We ran r2SCAN on TiSiN2O (Cc) and found that its mean atomic volume is 14.1 Å³ per atom.